Within r²SCAN, the v_Cu-Mo_Cu associate in fcc Cu (in the lowest form on its migration path) (remark: a rival form or path lies close; the same calculation in PBEsol missed its lab check) is found to have an algebraically smallest eigenvalue of Pij, the elastic dipole tensor (positive if the crystal expands) of 1.3 eV, a middle principal value of the elastic dipole tensor Pij (positive = expands the crystal) of 1.3 eV and an elastic dipole tensor, max. principal value (> 0 for expansion) of 2.0 eV.
Within transition-state theory on ωB97M-V//r2SCAN+rVV10, GeCl4 adsorbed on a-Si3N4 with an areal density of 4.3 per nm² for NH2 and 4.3 per nm² for NH (1.16 nm² cell) (remark: not checked against measurements; includes a surface proton's move; one patch of a glass that a learned potential made; the slab has a lower form) is found to have an Arrhenius desorption activation energy of the intact molecule at 250 °C of 0.98 eV, a log10 of the molecular desorption rate constant in s⁻¹ at 150 °C of 5.2, a log10 of the molecular desorption rate constant in s⁻¹ at 250 °C of 7.5, a log10 of the molecular desorption rate constant in s⁻¹ at 350 °C of 9.0 and a log10 of the molecular desorption rate constant in s⁻¹ at 450 °C of 10.1.
Cl on S's site beside Cl on S's site in the same plane in free-standing monolayer 2H-WS2 was studied in dielectric-dependent range-separated hybrid r2SCAN, where its favored charge state with the Fermi energy at the gap centre equals 1 e, its highest thermodynamically stable charge state equals 2 e and its lowest stable charge state equals -1 e.
the gas-phase oxidative addition Ir(C2H4)Cp + Si2H6 → Ir(C2H4)(SiH3)2Cp was studied in r2SCAN-D4//ωB97X-D3(BJ) (remark: the same calculation in ωB97M-V missed its lab check on transition metals' reaction enthalpies), where its ΔH_rxn at 298 K equals -286.7 kJ/mol.
a Si₂Ge≡Ge• centre near the SiO2/relaxed Si0.5Ge0.5(001) interface (1.4 Å into the Si0.5Ge0.5 from interface 1) was studied in TASK (remark: one site in one model; the same calculation in HSE06 failed its lab check on Si and SiC), where its effective U for charge state 0 equals 0.75 eV.
Within ωB97X-D3(BJ), gaseous In(NH2)⁺ (doublet, cation of: amidoindium) is found to have an interatomic distance d(In-N) of 2.577 Å.
Within r²SCAN, O-adsorbed OsAl(110) surface in the CsCl structure, 1 O atom per cell (102 Å² surface cell) (remark: not checked against measurements; the bare face reconstructs in this cell) is found to have a k∥-conserving fraction of electron reflection of 0.69 and an interband reflection probability of electrons of 0.38.
Within HSEsol, the Zn_Ga-Li_Zn associate in GaInO4Zn [#10] (with its cations ordered, in its lowest form at each charge) (remark: the supercell may bias an open shell's anisotropy; not checked against measurements) is found to have an algebraically smallest eigenvalue of Pij, the elastic dipole tensor, in the -1 charge state with EF at the valence-band edge (positive if the crystal expands) of -0.5 eV, a middle eigenvalue of the elastic dipole tensor, charge state -1, EF at the valence band maximum (positive for lattice expansion) of 2.1 eV and a highest principal component of the elastic dipole tensor, P_max (charge state -1, Fermi level at the valence band maximum, positive for expansion of the host) of 2.5 eV.